We ran r2SCAN on HSE06 geometries on the Sn_Hf-Cuᵢ complex in monoclinic HfO₂ (charge 0, spin 1/2, about C1 symmetry, nucleus: Cu with 3 O at 1.97 to 2.03 Å, 1 Sn at 2.45 Å and 2 Hf at 2.75 Å, part of the defect, 2.45 Å from the atom with the most spin) (remark: transition-metal guests' couplings missed their lab check; this charge is never the stable one; the orbital term is left out, and may be large) and found that its axial hyperfine parameter b of copper-63 (A∥ = a_iso + 2b) is 35.1 MHz.